{"compound": "bare Cu(100)", "system": "C atom (in C5H5; bonded to H and 2 C, and to 2 Cu of the surface) of reacted MgCp2 (split into C5H5Mg (on Cu) and C5H5 (on Cu)), coverage 0.99 per nm²", "method": "r²SCAN ΔSCF on r²SCAN+rVV10 geometries", "remark": "its lab check passed, but had no case like this; other products may be lower", "BE(C 1s) relative to the Fermi edge with single-line experimental calibration [eV]": 284.29}
{"compound": "hydroxyl-covered monoclinic HfO2(-111) with OH densities of 2.3 nm⁻² (terminal) and 2.3 nm⁻² (bridging)", "system": "C atom (bonded to N and 3 C) of intact adsorbed tBuNH2, coverage 0.76 per nm²", "method": "PBEsol ΔSCF on r²SCAN+rVV10 geometries", "remark": "its lab check passed, but had no case like this", "C 1s binding energy (referenced to the vacuum level of the adsorbate-free surface, calibrated to one measured line) [eV]": 291.33}
{"compound": "clean (110) surface of InAs", "system": "C atom (in C2H5; bonded to 2 H and C, and to In of the surface) of the adsorbed product of the step ZnEt2 → ZnEt* + Et*, coverage 0.64 per nm²", "method": "HSE06 ΔSCF on r²SCAN+rVV10 geometries", "remark": "its lab check passed, but had no case like this; the product may have lower forms", "C 1s binding energy (referenced to the vacuum level of the adsorbate-free surface, calibrated to one measured line) [eV]": 287.96}
{"compound": "amorphous Al2O3 with 7.2 OH groups/nm²", "system": "C atom (bonded to N and 3 C; C-N 1.46 Å, C-C 1.53 to 1.54 Å) of intact adsorbed Mo(NtBu)2(NMe2)2, coverage 0.45 per nm²", "method": "PBEsol ΔSCF on r²SCAN+rVV10 geometries", "remark": "its lab check passed, but had no case like this; one small patch, and a learned potential made the glass; the surface is metastable, as it has a lower form; at best metastable, as a reacted form is lower; a bond of the surface opens", "C 1s binding energy (referenced to the vacuum level of the adsorbate-free surface, calibrated to one measured line) [eV]": 291.41}
{"compound": "hydroxylated (111)-oriented slab of bixbyite In2O3 with 3.4 bridged OH groups per nm²", "system": "C atom (in C6H18N3Ti; bonded to 3 H and N; one of 6 alike) of the adsorbed product of the step O-H* + Ti(NMe2)4 → O-Ti(NMe2)3* + HNMe2, coverage 0.56 per nm²", "method": "PBEsol ΔSCF on r²SCAN+rVV10 geometries", "remark": "its lab check passed, but had no case like this; the product may have lower forms", "C 1s binding energy (referenced to the vacuum level of the adsorbate-free surface, calibrated to one measured line) [eV]": 289.75}
{"compound": "hydroxylated (-111) face of monoclinic-phase ZrO2 bearing 4.5 bridging OH groups per square nanometer", "system": "C atom (bonded to 2 H, O and C; one of 4 alike) of intact adsorbed Si(OEt)4, coverage 0.75 per nm²", "method": "HSE06 ΔSCF on r²SCAN+rVV10 geometries", "remark": "its lab check passed, but had no case like this; a bond of the surface opens", "C 1s binding energy (referenced to the vacuum level of the adsorbate-free surface, calibrated to one measured line) [eV]": 291.48}
{"compound": "bare Mo(110) slab", "system": "C atom (bonded to 3 H and N; one of 4 alike) of intact adsorbed Mo(NtBu)2(NMe2)2, coverage 0.65 per nm²", "method": "PBEsol ΔSCF on r²SCAN+rVV10 geometries", "remark": "its lab check passed, but had no case like this; at best metastable, as a reacted form is lower", "BE(C 1s) relative to the Fermi edge with single-line experimental calibration [eV]": 285.37}
{"compound": "bare Pt(111)", "system": "C atom (bonded to H and 2 C, and to Pt of the surface) of intact adsorbed hexafluoroacetylacetone (enol), coverage 0.94 per nm²", "method": "r²SCAN ΔSCF on r²SCAN+rVV10 geometries", "remark": "its lab check passed, but had no case like this", "BE(C 1s) relative to the Fermi edge with single-line experimental calibration [eV]": 284.28}
{"compound": "clean (10-10) surface of AlN", "system": "C atom (in C5H16NSi2; bonded to 3 H and Si; one of 5 alike) of reacted SiMe3(NHSiMe3) (split into C5H16NSi2 (on Al and N) and CH3 (on Al)), coverage 0.59 per nm²", "method": "HSE06 ΔSCF on r²SCAN+rVV10 geometries", "remark": "its lab check passed, but had no case like this; other products may be lower", "C 1s binding energy (referenced to the vacuum level of the adsorbate-free surface, calibrated to one measured line) [eV]": 289.14}
{"compound": "bare 4H-polytype SiC(11-20)", "system": "surface C atom (bonded to 3 Si, and to Si of the adsorbate; 0.1 Å above the adsorbate-free surface's top heavy atom) beside reacted SiCl4 (split into Cl3Si (on C and Si) and Cl (on Si)), coverage 0.93 per nm²", "method": "r²SCAN ΔSCF on r²SCAN+rVV10 geometries", "remark": "its lab check passed, but had no case like this; other products may be lower", "C 1s binding energy (referenced to the vacuum level of the adsorbate-free surface, calibrated to one measured line) [eV]": 289.01, "C 1s binding energy shift relative to the substrate peak [eV]": 1.20, "initial-state contribution to the C 1s core-level shift relative to the substrate peak [eV]": 1.12, "final-state relaxation term in BE(C 1s) − BE(substrate C 1s) [eV]": 0.08}
{"compound": "a-Si3N4 with 4.3 NH2/nm² and 4.3 NH/nm²", "system": "C atom (in C11H20O2; bonded to O and 2 C, and to N of the surface) of reacted 2,2,6,6-tetramethyl-3,5-heptanedione (enol) (inserted into a surface Si-N bond), coverage 0.43 per nm²", "method": "PBEsol ΔSCF on r²SCAN+rVV10 geometries", "remark": "its lab check passed, but had no case like this; one small patch, and a learned potential made the glass; the surface is metastable, as it has a lower form; other products may be lower", "C 1s binding energy (referenced to the vacuum level of the adsorbate-free surface, calibrated to one measured line) [eV]": 291.20}
{"compound": "W(110) with one threefold-site O atom per two top-layer W atoms (2×1 periodicity)", "system": "C atom (in C2H6N; bonded to 3 H and N; one of 2 alike) of the adsorbed product of the step Hf(NMe2)4 → Hf(NMe2)3* + NMe2*, coverage 0.88 per nm²", "method": "r²SCAN ΔSCF on r²SCAN+rVV10 geometries", "remark": "its lab check passed, but had no case like this; the product may have lower forms", "BE(C 1s) relative to the Fermi edge with single-line experimental calibration [eV]": 285.24}
{"compound": "germanium (100) surface (2×1) whose dimers each carry one hydrogen atom and one OH group, with all the groups on the same side of the row", "system": "C atom (in C2H6In; bonded to 3 H and In; one of 2 alike) of reacted InMe3 (split into C2H6In (on O) and CH3 (on Ge)), coverage 0.78 per nm²", "method": "r²SCAN ΔSCF on r²SCAN+rVV10 geometries", "remark": "its lab check passed, but had no case like this; other products may be lower", "C 1s binding energy (referenced to the vacuum level of the adsorbate-free surface, calibrated to one measured line) [eV]": 288.49}
{"compound": "SiO2 (amorphous, 4.1 surface F per nm²)", "system": "C atom (bonded to 3 H and Hf) of intact adsorbed Hf(MeCp)2Me(OMe), coverage 0.69 per nm²", "method": "r²SCAN ΔSCF on r²SCAN+rVV10 geometries", "remark": "its lab check passed, but had no case like this; one small patch, and a learned potential made the glass; the surface is metastable, as it has a lower form; partly dissociated, with a bond stretched by over 18%", "C 1s binding energy (referenced to the vacuum level of the adsorbate-free surface, calibrated to one measured line) [eV]": 288.52}
{"compound": "hydroxylated wurtzite ZnO(0001) with a bridging OH density of 5.6 × 10¹⁴ cm⁻²", "system": "C atom (in C4H10Ga; bonded to 2 H, C and Ga; one of 2 alike) of reacted GaEt3 (split into C4H10Ga (on O) and C2H5 (on Zn)), coverage 0.92 per nm²", "method": "PBEsol ΔSCF on r²SCAN+rVV10 geometries", "remark": "its lab check passed, but had no case like this; the slab has an unscreened polarization field; the slab's own field lowers the top's lines by roughly 0.2 eV against the substrate's; other products may be lower", "C 1s binding energy (referenced to the vacuum level of the adsorbate-free surface, calibrated to one measured line) [eV]": 287.00}
{"compound": "silicon (100) surface (2×1) whose dimers each carry one hydrogen atom and one OH group, with all the groups on the same side of the row", "system": "C atom (in COS; bonded to O and S, and to Si of the surface) of reacted COS (inserted into a surface Si-Si bond), coverage 0.85 per nm²", "method": "HSE06 ΔSCF on r²SCAN+rVV10 geometries", "remark": "its lab check passed, but had no case like this; the surface is metastable, as it has a lower form; other products may be lower; less sure, as electrons probably drifted into a level that the hole pulls down", "C 1s binding energy (referenced to the vacuum level of the adsorbate-free surface, calibrated to one measured line) [eV]": 290.85}
{"compound": "bare anatase TiO2(101)", "system": "C atom (bonded to 3 H and N; one of 6 alike) of intact adsorbed SiH(NMe2)3, coverage 0.86 per nm²", "method": "r²SCAN ΔSCF on r²SCAN+rVV10 geometries", "remark": "its lab check passed, but had no case like this; at best metastable, as a reacted form is lower", "C 1s binding energy (referenced to the vacuum level of the adsorbate-free surface, calibrated to one measured line) [eV]": 290.85}
{"compound": "Cl-terminated Si0.5Ge0.5(100)-(2×1) (one Cl per dimer atom)", "system": "C atom (in C2H6Al; bonded to 3 H and Al; one of 2 alike) of reacted AlMe3 (split into C2H6AlCl (with Cl from the slab, on Cl) and CH3 (on Si)), coverage 0.82 per nm²", "method": "HSE06 ΔSCF on r²SCAN+rVV10 geometries", "remark": "its lab check passed, but had no case like this; one random arrangement of the alloy; other products may be lower", "C 1s binding energy (referenced to the vacuum level of the adsorbate-free surface, calibrated to one measured line) [eV]": 288.52}
{"compound": "bare Ti(0001) slab", "system": "C atom (in C3H7O; bonded to H, O and 2 C) of reacted iPrOH (split into C3H7O (on Ti) and H (on Ti)), coverage 0.84 per nm²", "method": "r²SCAN ΔSCF on r²SCAN+rVV10 geometries", "remark": "its lab check passed, but had no case like this; other products may be lower", "BE(C 1s) relative to the Fermi edge with single-line experimental calibration [eV]": 286.78}
{"compound": "monoclinic-phase HfO2(001) capacitor with TaN(001) electrodes", "system": "added C atom (bonded to 1 Ta at 1.95 Å and 3 Hf at 2.19 to 2.37 Å; 2.2 Å into the monoclinic HfO2(001) from the electrode's outer plane) at C on O's site (2.2 Å into the monoclinic HfO2(001) from the electrode's outer plane) in a stack", "method": "LAK ΔSCF on r²SCAN geometries", "remark": "atoms' shifts narrowly missed their lab check; one small model of the interface; the stack has a lower, rebuilt form; the oxide's binding energies are probably too high", "C 1s CEBE (zero at E_F, scale calibrated to one measured line) [eV]": 281.68}
{"compound": "clean NiSi(010) (Pnma setting, b the shortest axis)", "system": "C atom (bonded to 2 H, N and C; one of 4 alike) of intact adsorbed Hf(NEtMe)4, coverage 0.44 per nm²", "method": "RPBE ΔSCF on r²SCAN+rVV10 geometries", "remark": "its lab check passed, but had no case like this; the thin slab distorts; the surface is metastable, as it has a lower form; the hole is probably overscreened in this small cell; a charge-transfer final state, so the main line may lie higher", "BE(C 1s) relative to the Fermi edge with single-line experimental calibration [eV]": 286.39}
{"compound": "bare Ta(110)", "system": "C atom (in C2H2; bonded to H and C, and to 3 Ta of the surface; one of 2 alike) of reacted C2H4 (split into C2H2 (on Ta) and 2 × H (on Ta)), coverage 0.81 per nm²", "method": "RPBE ΔSCF on r²SCAN+rVV10 geometries", "remark": "other products may be lower", "BE(C 1s) relative to the Fermi edge with single-line experimental calibration [eV]": 283.49}
{"compound": "hydroxylated (010) face of beta-Ga2O3 bearing 5.8 terminal and 5.8 bridging OH groups per square nanometer", "system": "C atom (in CHO2; bonded to H and 2 O) of the adsorbed product of the step OH* + HCOOH → O2CH* + H2O, coverage 0.73 per nm²", "method": "HSE06 ΔSCF on r²SCAN+rVV10 geometries", "remark": "its lab check passed, but had no case like this; the product may have lower forms; less sure, as electrons probably drifted into a level that the hole pulls down", "C 1s binding energy (referenced to the vacuum level of the adsorbate-free surface, calibrated to one measured line) [eV]": 294.18}
{"compound": "bare diamond(100), with symmetric dimers (2×1)", "system": "surface C atom (bonded to H and 3 C; 0.1 Å above the adsorbate-free surface's top heavy atom) beside reacted Hf(NMe2)4 (split into C8H23HfN4 (on C) and H (on C)), coverage 0.99 per nm²", "method": "HSE06 ΔSCF on r²SCAN+rVV10 geometries", "remark": "its lab check passed, but had no case like this; other products may be lower", "C 1s binding energy (referenced to the vacuum level of the adsorbate-free surface, calibrated to one measured line) [eV]": 290.33, "C 1s binding energy shift relative to the substrate peak [eV]": -0.67}